Calculated properties

According to PBE, Ba2TiSnO6 (No. 225) has a formation energy from the elements of -2.7 eV per atom.

At the PET-OMat-S (machine-learned potential) level, Pb2Sn4S3Se3 (No. 6) shows a formation energy from the elements of -0.5 eV per atom.

At the RPBE level, InGa5P5As (P3m1) (remark: doubtful: it includes the strain energy of another functional's geometry) shows a formation energy from the elements of -0.4 eV per atom.

At the PBE level, CdZnSn2O6 (No. 146) shows a formation energy from the elements of -1.5 eV per atom.

At the PET-OMAD-S+D3(BJ) (machine-learned potential) level, a sheet of Bi2InSbTe6 (Pm) (1 layer) shows a formation energy from the elements of -0.1 eV per atom.

According to LDA, W3MoO12 (No. 8) (remark: doubtful: it includes the strain energy of another functional's geometry) has a formation energy from the elements of -2.4 eV per atom.

At the PET-MAD-S 1.6 (machine-learned potential) level, LaTiSi2 (No. 26) shows a formation energy from the elements of -0.5 eV per atom.

According to PET-MAD-S 1.6 (machine-learned potential), ZrSnH3 (No. 63) has a formation energy from the elements of -0.2 eV per atom.

In experiments on VN (face centred cubic, Fm-3m), the formation enthalpy is -218 kJ/mol, or -1.13 eV/atom. At the MACE-MPA-0 (machine-learned potential) level, VN (No. 216) shows a formation energy from the elements of -0.9 eV per atom.

According to MS2, CdZnMoWO8 (P2) (remark: doubtful: it includes the strain energy of another functional's geometry) has a formation energy from the elements of -1.8 eV per atom.

At the PBEsol level, O1-LiTiS2 shows a formation energy from the elements of -1.5 eV per atom.

At the PBEsol level, Zr3Ta4C7 (No. 12) shows a formation energy from the elements of -0.8 eV per atom.

At the PBE level, Na4TlCl4Br (No. 166) (remark: doubtful: it includes the strain energy of another functional's geometry) shows a formation energy from the elements of -1.6 eV per atom.

At the PBE level, CaLiAs (P-62m) shows a formation energy from the elements of -1.1 eV per atom.

According to MACE-MPA-0 (machine-learned potential), Na2PtH4 (No. 139) has a formation energy from the elements of -0.4 eV per atom.

According to PBE, W2MoSi6 (No. 12) has a formation energy from the elements of -0.4 eV per atom.